DFT results

[rev-vdW-DF2] α-cristobalite SiO2(101) with 4.9 single silanols per nm², band of the bend of OH bonded to Si (mixed with the Si-O stretch of OH bonded to Si; the higher in wavenumber of 2 such; 2 modes per cell) at the reacting site after the step Zn-O-H* + HfCl4 → Zn-O-HfCl3* + HCl (earlier: ZnMe2 binds at O-H and loses Me as CH4, then H2O replaces the grafted group's Me with OH, releasing CH4), 1.6 nm² cell (remark: not checked against measurements; the product may have lower forms): infrared intensity I⊥ (per cell, field perpendicular to the surface plane) = 15 km/mol